{"formula": "monoclinic Ga6PAs5(010) slab", "sg": "Cm", "case": "11.9 Å film", "xc": "r2SCAN", "conduction band minimum below the vacuum level [eV]": 3.98}
{"formula": "Ca2HfPbO6", "sg": "P21/c", "case": "(010) surface, 8.7 Å film", "xc": "PBEsol", "conduction band minimum below the vacuum level [eV]": 4.67}
{"formula": "bromargyrite (AgBr)", "case": "(110) slab, 14.0 Å film", "experiment": "AgBr (Fm-3m): electron affinity 3.5 eV", "xc": "LDA", "conduction band minimum below the vacuum level [eV]": 5.31}
{"formula": "tetragonal SrRbSb(100) slab", "sg": "P4/nmm", "case": "14.0 Å film", "xc": "LDA", "conduction band minimum below the vacuum level [eV]": 2.79}
{"formula": "rhombohedral InCuO3(11-20) slab", "sg": "R3m", "case": "8.5 Å film", "xc": "PBEsol", "remark": "doubtful: the cells may differ in a second way, such as a distortion that only some of them made, so their differences needn't come from the stated change", "conduction band minimum below the vacuum level [eV]": 5.74}
{"formula": "orthorhombic AlYN2(010) slab", "sg": "Pna21", "case": "7.0 Å film", "xc": "PBEsol", "conduction band minimum below the vacuum level [eV]": 1.96}
{"formula": "trigonal Ca2SrO3(10-10) slab", "sg": "P-3m1", "case": "6.0 Å film", "xc": "TPSS", "conduction band minimum below the vacuum level [eV]": 1.11}
{"formula": "rhombohedral BiRbF6(11-20) slab", "sg": "R-3", "case": "7.8 Å film", "xc": "r2SCAN", "conduction band minimum below the vacuum level [eV]": 6.20}
{"formula": "monoclinic BaSI(010) slab", "sg": "C2/m", "case": "12.7 Å film", "xc": "PBEsol", "conduction band minimum below the vacuum level [eV]": 3.01}
{"formula": "In3GaAlSb5", "sg": "Imm2", "case": "(100) surface, 4.5 Å film", "xc": "r2SCAN", "conduction band minimum below the vacuum level [eV]": 3.87}
{"formula": "As2Se3", "case": "S atom occupying a Se lattice site (3-fold site) in a sheet, 1 in 27", "xc": "HISS", "remark": "doubtful", "conduction band minimum below the vacuum level [eV]": 4.47}
{"formula": "orthorhombic Ga3As2Sb(110) slab", "sg": "Cmc21", "case": "4.0 Å film", "xc": "LDA", "conduction band minimum below the vacuum level [eV]": 3.79}
{"formula": "rhombohedral FrICl2(11-20) slab", "sg": "R-3m", "case": "9.5 Å film", "xc": "PBEsol", "conduction band minimum below the vacuum level [eV]": 3.66}
{"formula": "GaBAs2", "sg": "P3m1", "case": "(11-20) surface, 11.0 Å film", "xc": "HSE06", "conduction band minimum below the vacuum level [eV]": 4.00}
{"formula": "trigonal PtLi2Br6", "sg": "P-31m", "case": "2D form, 3 layers", "xc": "r²SCAN+rVV10", "conduction band minimum below the vacuum level [eV]": 5.20}
{"formula": "ZrO2", "case": "(110)-oriented film, about 7 Å thick, with S for the outermost O", "xc": "PBEsol", "conduction band minimum below the vacuum level [eV]": 4.11}
{"formula": "Mo3W2S2Se8", "case": "2D form", "xc": "LDA", "conduction band minimum below the vacuum level [eV]": 3.98}
{"formula": "monoclinic Sn3Nb2S10", "sg": "C2/m", "case": "2D form, 1 layer", "xc": "vdW-DF-cx", "conduction band minimum below the vacuum level [eV]": 5.72}
{"formula": "orthorhombic Ba3SiCl2(100) slab", "sg": "Immm", "case": "9.4 Å film", "xc": "HSEsol", "conduction band minimum below the vacuum level [eV]": 1.94}
{"formula": "monoclinic GaIn4P2As3(100) slab", "sg": "C2", "case": "18.7 Å film", "xc": "r²SCAN+D3(BJ)-ATM", "conduction band minimum below the vacuum level [eV]": 3.60}
{"formula": "monoclinic Al3BNP3(010) slab", "sg": "Cm", "case": "3.5 Å film", "xc": "r²SCAN+D4", "conduction band minimum below the vacuum level [eV]": 3.44}
{"formula": "InSbSe", "case": "2D form", "xc": "PBEsol", "remark": "doubtful", "conduction band minimum below the vacuum level [eV]": 3.84}
{"formula": "trigonal FeMg2BaH8(10-10) slab", "sg": "P-3m1", "case": "11.7 Å film", "xc": "HISS", "conduction band minimum below the vacuum level [eV]": 1.41}
{"formula": "Cs2PdH4", "sg": "P42/mnm", "case": "(100) surface, 15.3 Å film", "xc": "PBEsol", "conduction band minimum below the vacuum level [eV]": 1.40}
{"formula": "rhombohedral NpO2F2", "sg": "R-3m", "case": "2D form, 2 layers", "xc": "mBEEF", "conduction band minimum below the vacuum level [eV]": 7.51}
{"formula": "monoclinic K5H3F2(010) slab", "sg": "C2/m", "case": "7.7 Å film", "xc": "PBEsol", "conduction band minimum below the vacuum level [eV]": 0.85}
{"formula": "trigonal AlGaSeS", "sg": "P-3m1", "case": "2D form, 2 layers", "xc": "rVV10", "conduction band minimum below the vacuum level [eV]": 4.60}
{"formula": "SnSi3CGe3", "sg": "R3m", "case": "(11-20) surface, 7.6 Å film", "xc": "HISS", "remark": "doubtful: this k-mesh is coarse for a metal", "conduction band minimum below the vacuum level [eV]": 4.71}
{"formula": "orthorhombic CdZn2O3(100) slab", "sg": "Cmc21", "case": "10.1 Å film", "xc": "r2SCAN", "conduction band minimum below the vacuum level [eV]": 5.26}
{"formula": "BiTl5Te4", "case": "(110)-oriented film, about 9 Å thick (on the ordered crystal's own axes), with In for the outermost Tl", "xc": "HSE06", "conduction band minimum below the vacuum level [eV]": 3.62}
{"formula": "RbIn4I5", "case": "(100) film, about 11 Å thick ({310} on the underlying cubic axes)", "xc": "mTASK", "remark": "doubtful: the run may have ended in a false, metastable or unconverged electronic or spin state", "conduction band minimum below the vacuum level [eV]": 1.19}
{"formula": "beta-AlAgO2(100) slab", "case": "5.3 Å film", "xc": "LDA", "conduction band minimum below the vacuum level [eV]": 4.18}